DFT results

compound	space group	case	functional	remark	result
NbMo3S4Se4	P-6m2	I substituting for Se (next to 3 Nb), 1 in 16	rVV10	-	near-Fermi-level density of states (DOS, window half-width ≈ 0.4 eV) 0.207 states/eV per atom
Hf<sub>4</sub>ZnInN<sub>2</sub>	P-6m2	-	DFT-HSE06	-	near-Fermi-level density of states (DOS, window half-width ≈ 0.4 eV) 0.260 states/eV per atom
ordered Si<sub>0.5</sub>Ge<sub>0.3125</sub>Sn<sub>0.1875</sub>	P1	neutral Si vacancy defect (VSi) (site 3 of 8), 32-atom supercell	BEEF-vdW	-	near-Fermi-level density of states (DOS, window half-width ≈ 0.4 eV) 0.174 states/eV per atom
Zr<sub>3</sub>SSe<sub>4</sub>Te	P3m1	P at the S position (PS), sublattice concentration 1/4	r2SCAN+rVV10	doubtful: the average over energy may be far from the value at the Fermi level itself, and can even change the other way	near-Fermi-level density of states (DOS, window half-width ≈ 0.4 eV) 0.116 states/eV per atom
ScCoAl<sub>5</sub>	P4/mmm	-	rMS-RPBEl	-	near-Fermi-level density of states (DOS, window half-width ≈ 0.4 eV) 0.333 states/eV per atom
Sc<sub>4</sub>Zn<sub>3</sub>Si	R-3m	neutral Sc antisite on the Zn site (ScZn) (next to 8 Sc, 3 Si and 3 Zn), 32-atom supercell	DFT (LDA)	-	near-Fermi-level density of states (DOS, window half-width ≈ 0.4 eV) 0.858 states/eV per atom
Pt<sub>3</sub>Cu<sub>2</sub>In	Cmmm	-	BEEF-vdW	-	near-Fermi-level density of states (DOS, window half-width ≈ 0.4 eV) 0.388 states/eV per atom
Ca<sub>2</sub>Au<sub>3</sub>Sn<sub>2</sub>	C2/m	neutral Ca vacancy defect (VCa) (next to 7 Au, 1 Ca and 6 Sn), 42-atom supercell	WC	-	near-Fermi-level density of states (DOS, window half-width ≈ 0.4 eV) 0.373 states/eV per atom
Y8GeTe3Se3	R-3m	-	optPBE-vdW	-	near-Fermi-level density of states (DOS, window half-width ≈ 0.4 eV) 0.473 states/eV per atom
Sr<sub>3</sub>Ag<sub>2</sub>Ga<sub>7</sub>	C2/m	neutral Ag antisite on the Ga site (AgGa) (site 1 of 3), 36-atom supercell	DFT-PBEsol	-	near-Fermi-level density of states (DOS, window half-width ≈ 0.4 eV) 0.406 states/eV per atom
La2Pd4InAl3	C222	Fe substituting for Al (5-fold site), 1 in 9	DFT-r2SCAN	-	near-Fermi-level density of states (DOS, window half-width ≈ 0.4 eV) 0.625 states/eV per atom; DOS spin polarization near E<sub>F</sub> -5.43 %; net magnetic moment of the simulation cell (spin only) 2.922 Bohr magnetons; maximum local spin moment 3.220 Bohr magnetons
ordered PtS<sub>0.2</sub>Se<sub>1.6</sub>Te<sub>0.2</sub>	P3m1	-	DFT-r2SCAN	-	near-Fermi-level density of states (DOS, window half-width ≈ 0.4 eV) 0.249 states/eV per atom